First-principles data

Crystal & Space group & System & Functional & Result & experimental value \\
\hline
monoclinic La4FeCuCo2Ge8 & Cm, monoclinic & 7.5 GPa & SevenNet-0 (machine-learned potential) & cell volume per atom 18.4 A^3/atom & - \\
hexagonal InSb & P6_3/mmc, hexagonal & - & r²SCAN & N(E) within ~0.2 eV of EF 0.471 states/eV per atom; mean carrier speed at the Fermi energy 8.084 10⁵ m/s & - \\
trigonal ordered Ta0.5Nb0.5N & P-3m1, trigonal & +0.75% biaxial strain parallel to (11-20) & r²SCAN & theoretical electronic band gap 0.00 eV & - \\
trigonal ScBi3Sb2Te9 & P3m1, trigonal & - & PBE0 & theoretical minimum direct energy gap 1.183 eV & - \\
CsTlPdSe2 & Imm2 & - & r²SCAN & electron effective mass m* 0.61 m0 & - \\
YCu2AlIn & I4mm & at 5 GPa & r2SCAN-L & N(E) within ~0.2 eV of EF 0.514 states/eV per atom & - \\
Ti5TaRu6 & Cmmm & - & r²SCAN & distance from Ru to its farthest first-shell neighbor 2.694 Å & - \\
cubic W3Ir & Pm-3n, cubic & - & HSE & theoretical electronic band gap 0.00 eV & W3Ir (phase not stated): band gap 0 eV (a metal, no gap) \\